compound & symmetry & case & functional & remark & result & measured \\
\hline
rhombohedral Ba$_2$MnGa$_2$O$_6$ & R$\bar{3}$m & at 5 GPa & PBEsol+SOC & - & total magnetic moment per atom 0.27 μB per atom & - \\
orthorhombic AuLi$_2$ & Immm & - & r2SCAN & - & density of states N(E) averaged over approximately E$_F$ ± 0.2 eV 0.257 states/eV per atom; mean carrier speed at the Fermi energy 8.449 10⁵ m/s & - \\
tetragonal HfGeSi$_2$O$_8$ & I$\bar{4}$m2 & - & PBEsol & without LO-TO splitting & highest-frequency Γ mode without LO–TO splitting 1067 cm^-1 & - \\
PbHg2S3 & Cc & - & LDA & - & conduction-band effective mass 0.24 mₑ & - \\
GaSCl & Amm2 & - & SCAN+rVV10 & - & conduction-band effective mass 0.31 mₑ & - \\
orthorhombic Ni$_3$HgAlGa & Pmmm & +1% biaxial strain in the (001) plane & MACE-MPA-0 (machine-learned potential) & - & strain energy 1.002 meV/atom; average in-plane stress (tensile positive) 1.186 GPa & - \\
tetragonal La$_4$Al$_2$O & I4/mmm & +2.4% shear strain between [110] and [001] & HSE06 & - & density of states N(E) averaged over approximately E$_F$ ± 0.2 eV 0.513 states/eV per atom; strain energy 0.936 meV/atom; τ$_{shear}$ 0.411 GPa & - \\
tetragonal Y$_3$IrZn$_2$ & P4/mmm & - & MACE-MPA-0 (machine-learned potential) & - & mean atomic volume 21.9 Å^3/atom & - \\
Sc4AsTeSeS & Imma & ordered, space group Imma, 100% unlike pairs & LDA & - & transverse wave speed c$_T$ in a polycrystalline solid 3.334 km/s; θ$_D$ from the mean sound velocity 409.6 K & - \\
trigonal TiMoSe$_2$Te$_2$ & P3m1 & - & rev-vdW-DF2 & - & mean atomic volume 23.6 Å^3/atom & - \\
monoclinic WIr$_3$Co$_2$ & C2/m & -2.25% uniaxial strain along [001] & PBEsol & - & longest Ir bond length in the first coordination shell 2.731 Å; average strain perpendicular to the loading direction 0.825 % & - \\
rhombohedral ScInS$_2$ & R$\bar{3}$m & - & r2SCAN & - & C$_{13}$ 28.98 GPa; C$_{33}$ 104.7 GPa; C$_{44}$ 23.36 GPa; Poisson's ratio ν$_H$ in the Hill approximation 0.264; longitudinal wave velocity of the polycrystalline aggregate 4.742 km/s; transverse wave speed c$_T$ in a polycrystalline solid 2.684 km/s & - \\
Ni3Fe & I4/mmm & - & PBEsol & - & K$_0$ 225 GPa & - \\
Sc6S2OSe6 & Imm2 & - & SevenNet-0 (machine-learned potential) & without LO-TO splitting & highest-frequency Γ mode without LO–TO splitting 718 cm^-1 & - \\
rhombohedral TiPt$_2$Al$_4$ & R$\bar{3}$m & +1.5% biaxial strain in the (11-20) plane, other dimensions held & r2SCAN & - & density of states N(E) averaged over approximately E$_F$ ± 0.2 eV 0.463 states/eV per atom; spin polarisation near the Fermi level 57.54 %; maximum atom-resolved spin moment 0.752 μ_B; strain energy 6.809 meV/atom; average in-plane stress (tensile positive) 4.771 GPa & - \\
MnPtZn2 & I4/mmm & at 3 GPa & PBEsol+DMFT & - & calculated band-gap energy 0.00 eV & - \\
cubic NaSrHgBi & F$\bar{4}$3m & -3% biaxial strain in the (001) plane & PBEsol+D3 & doubtful: the gap is so narrow that the bands may be crossed or inverted & calculated minimum direct band gap 0.125 eV & - \\
trigonal Pu$_2$O$_3$ & P$\bar{3}$m1 & +3.6% uniaxial strain along [11-20] & PBEsol & - & unit-cell edge length a 3.711 Å; c-axis length 5.768 Å; crystallographic density D$_x$ 12.62 g/cm³; average nearest-neighbor distance ⟨d$_{NN}$⟩ 2.303 Å; d$_{min}$(O–first shell) 2.256 Å; longest O bond length in the first coordination shell 2.625 Å & unstrained Pu2O3 (β, hexagonal, P-3m1): a = 3.841, c = 5.958 Å, density 11.47 g/cm³ \\
MgZrIn & P4/nmm & - & rSCAN & - & mean atomic volume 22.6 Å^3/atom & - \\
tetragonal Sc$_2$CoSn & P4/mmm & - & PBEsol & - & formation enthalpy -0.49 eV atom⁻¹ & - \\
tetragonal Cr$_7$Pb & I4/mmm & - & AM05 & doubtful & total magnetic moment per atom 0.24 μB per atom & - \\
KScTe2 & R-3m & - & PBEsol & - & crystallographic density D$_x$ 4.518 g/cm³; average nearest-neighbor distance ⟨d$_{NN}$⟩ 3.052 Å; unit-cell edge length a 4.228 Å; c-axis length 24.17 Å; mean distance d$_{avg}$ of the 6 nearest atoms from the K site 3.437 Å & - \\
rhombohedral VB$_2$ & R$\bar{3}$m & - & optB88-vdW & doubtful: it includes the strain energy of another functional's geometry & formation enthalpy -0.64 eV atom⁻¹ & VB2 (P6/mmm): formation enthalpy -48.7 kcal/mol (298 K) \\
tetragonal VRh$_6$In & P4/mmm & - & PBEsol & - & C$_{33}$ 340.1 GPa; C$_{44}$ 137.6 GPa; Poisson's ratio ν$_H$ in the Hill approximation 0.298; longitudinal wave velocity of the polycrystalline aggregate 5.888 km/s; transverse wave speed c$_T$ in a polycrystalline solid 3.159 km/s; θ$_D$ from the mean sound velocity 435.3 K & - \\